Simulation summary

Formula & Case & Method & Remark & Result \\
\hline
gas-phase reaction SiH3N(C(CH3)(NCH(CH3)2))(CH(CH3)2) → SiHN(C(CH3)(NCH(CH3)2))(CH(CH3)2) + H2 & - & PBE0-D3(BJ) & not checked against measurements & enthalpy of reaction at 298 K 106.1 kJ mol⁻¹; entropy of reaction at 298 K and 1 bar 117 J/(mol K) \\
gas-phase reaction CH3CH(CH3)NCHCHNH → CH3CHCH3 + NHCHCHN & - & CCSD(T)//PBE0-D3(BJ) & not checked against measurements & enthalpy of reaction at 298 K 324.2 kJ mol⁻¹ \\
gas-phase reaction AlH2(iPr-amd) → AlH(CH3CH(CH3)NC(CH2)NCH(CH3)CH3) + H2 & iPr-amd: N,N'-diisopropylacetamidinate & ωB97M(2)//PBE0-D3(BJ) & not checked against measurements & enthalpy of reaction at 298 K 161.0 kJ mol⁻¹ \\
gas-phase oxidative addition Rh(C2H4)2(acac) + H2O → RhH(C2H4)2(acac)(OH) & acac: acetylacetonate & PBE0-D3(BJ)//ωB97X-D3(BJ) & the same calculation in ωB97M-V missed its lab check on transition metals' reaction enthalpies & ΔH_rxn at 298 K 117.6 kJ mol⁻¹ \\